First-principles data

optB88-vdW//PBE0-D3(BJ) predicts that the gas-phase reaction SiI3N(C(CH3)(NCH(CH3)2))(CH(CH3)2) → SiI2N(C(CH3)(NCH(CH3)2))(CH(CH3)2) + I has a ΔH_rxn at 298 K of 226.0 kJ mol⁻¹.

rev-vdW-DF2 predicts that CH2CCH adsorbed on the NiSi (010) facet terminated by nickel and silicon (b axis shortest, c axis longest) has a q_ads (Bader) of -1.84 e, an adsorption-induced work function change at a coverage of one adsorbate per 1.16 nm² of -0.37 eV and a highest adsorbate normal-mode frequency (harmonic approximation) of 3003 1/cm.

RPBE//r2SCAN+rVV10 predicts that the ligand transfer F* + TiCl4 → Cl* + TiFCl3, which hands Cl to a top Hf atom (originally bonded to 5 F and 3 O; already with 1 Cl in place of as many F) on fluorinated m-HfO2(-111), F areal density 18.3 × 10¹⁴ cm⁻² (surface area of 1.31 nm² per cell) (remark: not checked against measurements; the starting surface has a lower form; the surface is metastable, as it has a lower form) has an initial-state adsorption energy E_ads (negative values indicate binding) of 1.34 eV and an energy of the adsorbed product state with respect to the separated reactants of 1.72 eV.

transition-state theory on rev-vdW-DF2//r2SCAN+rVV10 (no better than guessing on published processes) gives the initial uptake of isopropoxodimethylaluminium after the inhibitor acetylacetone (enol) (100 Pa; a full layer wherever it stays) on clean tungsten (110) versus OH-terminated amorphous SiO2 (4.1 OH/nm²) (under 10 Pa of precursor) (remark: this method missed its lab check on sticking probabilities; first steps on ideal surfaces, not a film's selectivity; one patch of a glass that a learned potential made; the limits are for a further step that takes 1 s or no time; the reference surface relaxed to a lower form; the slab has a lower form; this approach missed its lab check on selectivity; uptake on SiO2 may be too high; uptake on W(110) is rough) a lower limit of log_10[R_uptake(W(110))/R_uptake(SiO2)] at 150 °C of -15.7, a lower limit of log_10[R_uptake(W(110))/R_uptake(SiO2)] at 250 °C of -16.5, a lower limit of log_10[R_uptake(W(110))/R_uptake(SiO2)] at 350 °C of -17.0, an upper bound on log10 of the uptake-rate ratio, W(110) to SiO2, at 150 °C of -13.0, an upper bound on log10 of the uptake-rate ratio, W(110) to SiO2, at 250 °C of -11.9 and an upper bound on log10 of the uptake-rate ratio, W(110) to SiO2, at 350 °C of -11.0.

r2SCAN+rVV10 gives one Ar atom in low-density SiO2 glass (one amorphous cell, at its Si10O10 ring bottleneck, nearest atom 2.87 Å from the center in the gas-free matrix, minimum penetrant–matrix distance Ar–O 2.97 Å) (remark: the glass is a bond-switching model; the top is approximate, as no saddle converged) a length of the jump through the saddle point of 5.0 angstrom, a maximum displacement of any glass atom between the initial and final states of the hop of 0.0 angstrom, an energy barrier for that single jump from its higher-energy side at coarser settings of 0.14 eV and a hopping barrier for that one jump from its deeper minimum, using coarser settings of 0.17 eV.

RPBE on rescaled rev-vdW-DF2 geometries predicts that outward diffusion of B at the Si-terminated CoSi2(111) surface (2.0 B atoms/nm², from its most stable site up to 2.58 Å deep to that on the surface) (remark: not checked against measurements; the thin clean slab is slightly more stable with its upper planes slid; metastable, as a structure with a displaced host atom lies over 1 eV lower) has an overall activation energy (no ZPE) of 0.35 eV.

ωB97X-D3(BJ) predicts that gaseous Ti(NMe2)3⁻ (triplet, anion of: tris(dimethylamido)titanium) (remark: a ground state's spin is unsure) has a Ti partial atomic charge (Hirshfeld) of 0.18 e, a minimum q_Hirshfeld among the NMe₂ ligands of -0.42 e, a maximum dimethylamido ligand charge (Hirshfeld) of -0.38 e, a net Hirshfeld spin population at the Ti site of 1.78, a min. Hirshfeld spin pop., single NMe2 ligand of 0.06 and a highest Hirshfeld spin population of any NMe2 group of 0.11.

r2SCAN ΔSCF on r2SCAN+rVV10 geometries predicts that an O atom (bonded to C and Si; one of 2 alike) of intact adsorbed Si(OEt)4 on Ru(0001), with a quarter layer of O in hcp hollows (2×2) (coverage 0.99 per nm²) (remark: not checked against measurements; the hole is probably overscreened in this small cell) has a core-level O 1s binding-energy shift (relative to O bonded to C and Si in gaseous Si(OEt)4, after adding the adsorbate-free surface's work function) of 0.26 eV and a final-state (screening) part of the O 1s shift (relative to O bonded to C and Si in gaseous Si(OEt)4, after adding the adsorbate-free surface's work function) of -1.51 eV.

PBEsol predicts that Si substituting for Ir at the metastable form of the coincidence interface of IrAl(110) with O-terminated α-quartz SiO2(0001) (one solute atom per 1.27 nm², with SiO2 strained 1.4% and -0.6% to fit a 10:6 surface-cell match at 0° rotation) (remark: not checked against measurements; an idealized interface, with no sites tried inside the SiO2; the partner has distorted; the clean interface may be only metastable) has an impurity segregation energy at the most favourable site with respect to a substitutional lattice site in bulk IrAl (negative = exothermic) of -5.70 eV.

r2SCAN predicts that Ag at the Σ5 (310)[001] symmetric tilt grain boundary in bcc Mo (one solute atom per 0.78 nm²) (remark: not checked against measurements) has a surface segregation energy from a substitutional site in bulk Mo, solute at its most stable site on either fracture surface (negative if bound) of -2.53 eV.

harmonic transition-state theory on rev-vdW-DF2 gives H-H bond scission in adsorbed H2 to give 2 H* on Rh(111) precovered by 11.9 O nm⁻² (in-plane cell area 1.01 nm²) (remark: this method missed its lab check on clean surfaces' barriers) a decadic logarithm of the forward rate coefficient in s⁻¹ at 200 °C of 11.4, a decadic logarithm of the forward rate coefficient in s⁻¹ at 300 °C of 11.7, a decadic logarithm of the forward rate coefficient in s⁻¹ at 400 °C of 11.8, a common logarithm of the rate constant of the back reaction in s⁻¹ per site, at 300 °C and unit coverages of 11.0 and a base-10 logarithm of the reaction probability per incident gas molecule at 300 °C, if not blocked by the layer of -2.4.

ωB97X-D3(BJ) gives gaseous SiH2(NiPr2)⁺ (singlet, cation of: (diisopropylamido)dihydridosilicon) a silicon–hydrogen distance (centre to ligand) of 1.467 angstrom, a distance between Si and N of 1.633 angstrom, a ∠H–Si–H of 121 deg, a minimum bond angle θ(H–Si–N) of 118 deg and a largest ∠H–Si–N of 121 deg.